{"formula": "S", "sg": "R-3", "xc": "r2SCAN+rVV10", "formation energy [eV per atom]": 0.0, "observed": "S (monoclinic, P21/c): formation enthalpy 0.071 kcal/mol (298.15 K)"}